DFT results

Crystal	System	Functional	Remark	Result
the reaction Ru(cymene)(tmm)* → Ru(tmm)* + cymene* on Ru(0001) precovered with 5.0 H per nm²	1.59 nm² cell, cymene: p-cymene, tmm: trimethylenemethane	harmonic transition-state theory on rev-vdW-DF2	this method missed its lab check on clean surfaces' barriers; the search may have missed a lower arrangement of the layer; the saddle is mainly another motion than the bond's breaking; may be too fast, as any rise to the separated fragments isn't counted	decadic logarithm of the forward rate coefficient in s⁻¹ at 200 °C 3.6; decadic logarithm of the forward rate coefficient in s⁻¹ at 300 °C 5.2; decadic logarithm of the forward rate coefficient in s⁻¹ at 400 °C 6.3
the reaction Al(CH3CH(CH2)CH3)3* → Al(CH3CH(CH2)CH3)2* + CH3CH(CH2)CH3* on Al-terminated θ-CuAl2(001) precovered with 7.1 Cl per nm²	1.83 nm² cell	harmonic transition-state theory on r²SCAN+rVV10//rev-vdW-DF2	the same calculation in rev-vdW-DF2 missed its lab check on clean surfaces' barriers; the surface itself rearranges; it may split as it lands; the layer rearranges into a higher form than its reference, and a lower one may exist; may be too fast, as any rise to the separated fragments isn't counted	decadic logarithm of the forward rate coefficient in s⁻¹ at 200 °C -1.6; decadic logarithm of the forward rate coefficient in s⁻¹ at 300 °C 0.6; decadic logarithm of the forward rate coefficient in s⁻¹ at 400 °C 2.2
the reaction Al(CH3)3Cl* → Al(CH3)3* + Cl* on Al-terminated Ni2Al3(10-11)	-	harmonic transition-state theory on rev-vdW-DF2	this method missed its lab check on barriers; the saddle has no imaginary mode on a rigid slab; an earlier saddle may be higher	decadic logarithm of the forward rate coefficient in s⁻¹ at 200 °C 9.8; decadic logarithm of the forward rate coefficient in s⁻¹ at 300 °C 10.1; decadic logarithm of the forward rate coefficient in s⁻¹ at 400 °C 10.2; log10 of the site-normalized backward rate constant in s⁻¹ at unit coverages, 300 °C 7.2
the reaction SiBrI2* → SiBrI* + I* on Si-terminated HfSi(210) (axes b < c < a)	-	harmonic transition-state theory on r²SCAN+rVV10//rev-vdW-DF2	the same calculation in rev-vdW-DF2 missed its lab check on barriers	decadic logarithm of the forward rate coefficient in s⁻¹ at 200 °C 11.8; decadic logarithm of the forward rate coefficient in s⁻¹ at 300 °C 11.9; decadic logarithm of the forward rate coefficient in s⁻¹ at 400 °C 12.0; log10 of the site-normalized backward rate constant in s⁻¹ at unit coverages, 300 °C 8.7
reaction Al(EtCp)I* → AlI* + (EtCp)* on Al/Ir-terminated IrAl(110)	-	harmonic transition-state theory on r²SCAN+rVV10//rev-vdW-DF2	the same calculation in rev-vdW-DF2 missed its lab check on barriers; an adsorbate's ring lies on the surface, and has nearly left its metal	decadic logarithm of the forward rate coefficient in s⁻¹ at 200 °C 9.2; decadic logarithm of the forward rate coefficient in s⁻¹ at 300 °C 10.0; decadic logarithm of the forward rate coefficient in s⁻¹ at 400 °C 10.5
SiH3CH3(ads) → SiH2CH3(ads) + H(ads) on Si-terminated NbSi2(10-12), CH3O-precovered at 7.8 nm⁻²	1.53 nm² of surface per periodic cell	harmonic transition-state theory on rev-vdW-DF2	this method missed its lab check on clean surfaces' barriers; the surface itself rearranges; an adsorbed state may be short-lived; the layer rearranges into a higher form than its reference, and a lower one may exist; the barrier may be far too high, as the top wasn't joined to the reactant; no saddle, as the path falls straight to the products	decadic logarithm of the forward rate coefficient in s⁻¹ at 200 °C -1.3; decadic logarithm of the forward rate coefficient in s⁻¹ at 300 °C 0.7; decadic logarithm of the forward rate coefficient in s⁻¹ at 400 °C 2.1; log10 of the site-normalized backward rate constant in s⁻¹ at unit coverages, 300 °C 7.3
decomposition of surface-bound MoO2F2 to surface-bound MoO2F and F on Mo(110) with 10.7 coadsorbed NH per nm²	1.12 nm² of surface per periodic cell	harmonic transition-state theory on rev-vdW-DF2	this method missed its lab check on clean surfaces' barriers; the layer rearranges into a higher form than its reference, and a lower one may exist; the barrier may be too high, as the path starts above the reactants' lowest state; may be too fast, as any rise to the separated fragments isn't counted	decadic logarithm of the forward rate coefficient in s⁻¹ at 200 °C 2.6; decadic logarithm of the forward rate coefficient in s⁻¹ at 300 °C 4.4; decadic logarithm of the forward rate coefficient in s⁻¹ at 400 °C 5.7
reaction AlH2(hfac)* → AlH(hfac)* + H* on Al/Cu-terminated η2-CuAl(001) (axes b < c < a)	hfac: hexafluoroacetylacetonate	harmonic transition-state theory on r²SCAN+rVV10//rev-vdW-DF2	the same calculation in rev-vdW-DF2 missed its lab check on barriers	decadic logarithm of the forward rate coefficient in s⁻¹ at 200 °C 5.5; decadic logarithm of the forward rate coefficient in s⁻¹ at 300 °C 6.8; decadic logarithm of the forward rate coefficient in s⁻¹ at 400 °C 7.8; log10 of the site-normalized backward rate constant in s⁻¹ at unit coverages, 300 °C 7.5; log10 of the reactive uptake coefficient per gas-surface collision at T = 300 °C 0.0
the reaction Al(C2H5)Cl* → Al(C2H5)* + Cl* on Al-terminated NiAl(100)	-	harmonic transition-state theory on RPBE//rev-vdW-DF2	-	decadic logarithm of the forward rate coefficient in s⁻¹ at 200 °C 11.8; decadic logarithm of the forward rate coefficient in s⁻¹ at 300 °C 12.0; decadic logarithm of the forward rate coefficient in s⁻¹ at 400 °C 12.1; log10 of the site-normalized backward rate constant in s⁻¹ at unit coverages, 300 °C 6.4
MoCl5* → MoCl4* + Cl* step on Si-terminated t-MoSi2(112) at a N(CH3)2 precoverage of 3.2 nm⁻²	1.24 nm² of surface per periodic cell	harmonic transition-state theory on RPBE//rev-vdW-DF2	may be too fast, as any rise to the separated fragments isn't counted; the reactant is unbound in this method, so this means little	decadic logarithm of the forward rate coefficient in s⁻¹ at 200 °C 8.5; decadic logarithm of the forward rate coefficient in s⁻¹ at 300 °C 9.3; decadic logarithm of the forward rate coefficient in s⁻¹ at 400 °C 9.8
breakdown of CHCO already adsorbed on rhodium (100) into CH* and CO*	-	harmonic transition-state theory on optB88-vdW//rev-vdW-DF2	the same calculation in rev-vdW-DF2 missed its lab check on barriers	decadic logarithm of the forward rate coefficient in s⁻¹ at 200 °C 9.4; decadic logarithm of the forward rate coefficient in s⁻¹ at 300 °C 10.0; decadic logarithm of the forward rate coefficient in s⁻¹ at 400 °C 10.4; log10 of the site-normalized backward rate constant in s⁻¹ at unit coverages, 300 °C -0.8
the reaction Ir(C2H4)2(Cp)* → Ir(C2H4)(Cp)* + C2H4* on Ir(100)	-	harmonic transition-state theory on r²SCAN+rVV10//rev-vdW-DF2	the same calculation in rev-vdW-DF2 missed its lab check on barriers	decadic logarithm of the forward rate coefficient in s⁻¹ at 200 °C -2.3; decadic logarithm of the forward rate coefficient in s⁻¹ at 300 °C 0.7; decadic logarithm of the forward rate coefficient in s⁻¹ at 400 °C 2.9; log10 of the reactive uptake coefficient per gas-surface collision at T = 300 °C -0.1
reaction Zr(CH3O)(MeCp)2(CH3)* → Zr(cyclo[C(CH2)CHCHCHCH])(CH3O)(MeCp)(CH3)* + H* on Al-terminated D023-ZrAl3(110)	-	harmonic transition-state theory on RPBE//rev-vdW-DF2	the reactant is unbound in this method, so this means little	decadic logarithm of the forward rate coefficient in s⁻¹ at 200 °C -4.4; decadic logarithm of the forward rate coefficient in s⁻¹ at 300 °C -1.4; decadic logarithm of the forward rate coefficient in s⁻¹ at 400 °C 0.7
the reaction acac* + H2O2* → Hacac* + OOH* on Cu(111)	Hacac: acetylacetone (enol), acac: acetylacetonate	harmonic transition-state theory on optB88-vdW//rev-vdW-DF2	the same calculation in rev-vdW-DF2 missed its lab check on barriers; a lower minimum lies just before the saddle	log₁₀(k1/s⁻¹), forward step, per site with θ = 1 for each adsorbed reactant, T = 200 °C 13.0; log₁₀(k1/s⁻¹), forward step, per site with θ = 1 for each adsorbed reactant, T = 300 °C 12.8; log₁₀(k1/s⁻¹), forward step, per site with θ = 1 for each adsorbed reactant, T = 400 °C 12.5
the reaction SiH4* → SiH3* + H* on Si-terminated TaSi2(10-12) precovered with 17.7 Ta per nm²	1.53 nm² cell	harmonic transition-state theory on rev-vdW-DF2	this method missed its lab check on clean surfaces' barriers; an adsorbed state may be short-lived; it may split as it lands; the layer has a lower arrangement that the search missed	decadic logarithm of the forward rate coefficient in s⁻¹ at 200 °C 13.0; decadic logarithm of the forward rate coefficient in s⁻¹ at 300 °C 13.0; decadic logarithm of the forward rate coefficient in s⁻¹ at 400 °C 13.0
the reaction SiN(CH3)2* + H* → HN(CH3)2* + Si* on Si/Ti-terminated Ti5Si3(0001)	-	harmonic transition-state theory on RPBE//rev-vdW-DF2	the program warned about an electronic state; the saddle is only one stage's, and another may be higher; a much lower path may exist; DFT didn't follow the whole path	log₁₀(k1/s⁻¹), forward step, per site with θ = 1 for each adsorbed reactant, T = 200 °C -11.2; log₁₀(k1/s⁻¹), forward step, per site with θ = 1 for each adsorbed reactant, T = 300 °C -6.9; log₁₀(k1/s⁻¹), forward step, per site with θ = 1 for each adsorbed reactant, T = 400 °C -3.9; log10 of the site-normalized backward rate constant in s⁻¹ at unit coverages, 300 °C 3.1
reaction Ti(N(CH3)2)2Cl2* → Ti(N(CH3)2)Cl2* + N(CH3)2* on Si-terminated C54-TiSi2(111) precovered with 3.7 N(CH3)2 per nm²	1.36 nm² of surface per periodic cell	harmonic transition-state theory on RPBE//rev-vdW-DF2	the barrier may be too high, as the path starts above the reactants' lowest state; the layer rearranges into a higher form than its reference, and a lower one may exist; may be too fast, as any rise to the separated fragments isn't counted; the reactant is unbound in this method, so this means little	decadic logarithm of the forward rate coefficient in s⁻¹ at 200 °C -42.5; decadic logarithm of the forward rate coefficient in s⁻¹ at 300 °C -33.5; decadic logarithm of the forward rate coefficient in s⁻¹ at 400 °C -27.2
the reaction CH2C* → CH2* + C* on Co/Si-terminated CoSi2(110)	-	harmonic transition-state theory on rev-vdW-DF2	this method missed its lab check on barriers	decadic logarithm of the forward rate coefficient in s⁻¹ at 200 °C -2.7; decadic logarithm of the forward rate coefficient in s⁻¹ at 300 °C 0.1; decadic logarithm of the forward rate coefficient in s⁻¹ at 400 °C 2.0; log10 of the site-normalized backward rate constant in s⁻¹ at unit coverages, 300 °C 1.1
Al(CH3)2ClF* + RuF4* → Ru(CH3)F4* + Al(CH3)ClF* step on the (110) surface of RuAl with mixed Al/Ru termination	-	harmonic transition-state theory on r²SCAN+rVV10//rev-vdW-DF2	the same calculation in rev-vdW-DF2 missed its lab check on barriers; an adsorbate has partly split; the energy of spin polarization is rev-vdW-DF2's; only an estimate, as no saddle converged; the slab's lower magnetic state isn't used; further bonds break past the saddle	log₁₀(k1/s⁻¹), forward step, per site with θ = 1 for each adsorbed reactant, T = 200 °C 2.0; log₁₀(k1/s⁻¹), forward step, per site with θ = 1 for each adsorbed reactant, T = 300 °C 4.0; log₁₀(k1/s⁻¹), forward step, per site with θ = 1 for each adsorbed reactant, T = 400 °C 5.5
reaction Sc(CH3NCH2)* → Sc* + CH3NCH2* on Sc/Si-terminated ScSi(010) (axes c < a < b)	-	harmonic transition-state theory on RPBE//rev-vdW-DF2	-	decadic logarithm of the forward rate coefficient in s⁻¹ at 200 °C -4.6; decadic logarithm of the forward rate coefficient in s⁻¹ at 300 °C -1.4; decadic logarithm of the forward rate coefficient in s⁻¹ at 400 °C 0.8; log10 of the site-normalized backward rate constant in s⁻¹ at unit coverages, 300 °C 10.2
reaction SiO* → O* + Si* on Si-terminated Mo3Si(110) precovered with 17.7 Si per nm²	1.35 nm² of surface per periodic cell	harmonic transition-state theory on r²SCAN+rVV10//rev-vdW-DF2	the same calculation in rev-vdW-DF2 missed its lab check on clean surfaces' barriers; the surface itself rearranges; the barrier may be too high, as the path starts above the reactants' lowest state; the search may have missed a lower arrangement of the layer	decadic logarithm of the forward rate coefficient in s⁻¹ at 200 °C 2.7; decadic logarithm of the forward rate coefficient in s⁻¹ at 300 °C 4.4; decadic logarithm of the forward rate coefficient in s⁻¹ at 400 °C 5.7; log10 of the site-normalized backward rate constant in s⁻¹ at unit coverages, 300 °C 1.9
reaction Sc(Me-amd)Cp2* → ScCp2* + Me-amd* on Al/Sc-terminated Al3Sc(111) precovered with 6.9 CH3 per nm²	2.03 nm² cell, Me-amd: N,N'-dimethylacetamidinate	harmonic transition-state theory on RPBE//rev-vdW-DF2	the layer rearranges into a higher form than its reference, and a lower one may exist; DFT didn't follow the whole path; may be too fast, as any rise to the separated fragments isn't counted; the reactant is unbound in this method, so this means little	decadic logarithm of the forward rate coefficient in s⁻¹ at 200 °C -34.6; decadic logarithm of the forward rate coefficient in s⁻¹ at 300 °C -26.8; decadic logarithm of the forward rate coefficient in s⁻¹ at 400 °C -21.3
reaction Ni(tmeda)Cl2* → Ni(CH3N(CH2)CH2CH2N(CH3)CH3)Cl2* + H* on Ni/Si-terminated NiSi(111) precovered with 2.6 N(CH3)2 per nm²	1.54 nm² cell, tmeda: tetramethylethylenediamine	harmonic transition-state theory on RPBE//rev-vdW-DF2	an adsorbed state may be short-lived; the barrier may be too low, as DFT didn't follow the whole path; may be too fast, as any rise to the separated fragments isn't counted; may be bound too weakly, as this method favours another spin; the reactant is unbound in this method, so this means little	decadic logarithm of the forward rate coefficient in s⁻¹ at 200 °C -6.6; decadic logarithm of the forward rate coefficient in s⁻¹ at 300 °C -3.1; decadic logarithm of the forward rate coefficient in s⁻¹ at 400 °C -0.6